Simulation summary

Compound, Symmetry, System, Method, Remark, Isotropic ¹⁷⁷Hf hyperfine coupling a [MHz], Axial ¹⁷⁷Hf hyperfine coupling b (A∥ = a + 2b) [MHz]
monoclinic HfO2, P21/c, "interstitial Rh, charge 0, spin 1/2, about C1 symmetry, nucleus: Hf with 7 O at 2.04 to 2.35 Å, 2.9 Å from the atom with the most spin", DD-PBE0 on HSE06 geometries, hardly checked against measurements for such a metal; this charge is never the stable one; the isotropic part lacks core polarization, -4.33, -0.24